Computed values

C4N4Te (P2_12_12_1, #19) | r²SCAN+rVV10 | formation enthalpy 0.5 eV per atom
Cu2B2Te3S (C2) | HSE06 hybrid DFT | formation enthalpy -0.1 eV per atom
L12 Fe3Pt (Pm-3m) | r2SCAN meta-GGA | formation enthalpy -0.2 eV per atom
WRu2Zn (Fm-3m, #225) | r2SCAN meta-GGA | formation enthalpy -0.2 eV per atom